1. clean (010) surface of β-Ga2O3, Ga atom (in C2H6Ga; bonded to 2 C, and to 2 O of the surface) of reacted GaMe3 (split into C2H6Ga (on O) and CH3 (on Ga)), 0.73 nm⁻² coverage: r²SCAN ΔSCF on r²SCAN+rVV10 geometries (remark: its lab check passed, but had no case like this; the surface is metastable, as it has a lower form; other products may be lower) binding energy offset of the gallium 2p3/2 photoemission peak from the substrate's own peak -0.20 eV, Ga 2p3/2 XPS shift due to initial-state effects, measured from the substrate's own peak 0.01 eV, final-state contribution to the Ga 2p3/2 core-level shift relative to the substrate peak -0.21 eV
2. clean GaN(10-10) slab, surface Ga atom (bonded to 4 N, and to Ga of the adsorbate; 1.1 Å below the adsorbate-free surface's top heavy atom) beside reacted GaMe3 (split into CH3Ga (on Ga and N) and 2 × CH3 (on Ga)), 1.01 nm⁻² coverage: HSE06 ΔSCF on r²SCAN+rVV10 geometries (remark: its lab check passed, but had no case like this; other products may be lower) binding energy offset of the gallium 2p3/2 photoemission peak from the substrate's own peak 0.16 eV
3. clean GaAs(110) slab, Ga atom (bonded to 3 C, and to As of the surface) of intact adsorbed GaEt3, 0.74 nm⁻² coverage: PBEsol ΔSCF on r²SCAN+rVV10 geometries (remark: not checked against measurements; at best metastable, as a reacted form is lower) Ga 2p3/2 CLS relative to gas-phase GaEt3 reference (Ga bonded to 3 C) -1.91 eV